Calculated properties

- aqueous [MoO(C2O4)(OH)(H2O)2], distorted octahedral, doublet, ligand bound by 2 carboxyl O; ligand, in any protonation state: oxalate: B3LYP-D4/C-PCM with no outer waters shortest molybdenum–carboxyl oxygen bond length 2.018 angstrom, longest Mo–O coordination bond length to a carboxyl donor atom 2.063 angstrom, r(Mo-oxo) 1.673 angstrom, Mo–O_OH distance 1.920 angstrom, distance from Mo to the nearest coordinated water oxygen 2.153 angstrom, maximum Mo–O(water) bond length 2.366 angstrom